Simulation summary

1. Cs₂CoO₃ [C2/m]: r2SCAN+U calculated minimum direct energy gap 1.60 eV